DFT results

ωB97M-V//ωB97X-D3(BJ) run on gas-phase ion-pair formation e⁻ + GeCl2(py) → GeCl2⁻ + pyridine⁺ + e⁻, py: pyridine (remark: not checked against measurements) finished: thermodynamic threshold (T = 0 K) = 8.66 eV
ωB97M-V//ωB97X-D3(BJ) run on gas-phase dissociative electron attachment e⁻ + MoCl4(PMe3) → MoCl4⁻ + PMe3 (remark: not checked against measurements; far from the other functionals) finished: thermodynamic threshold (T = 0 K) = -1.49 eV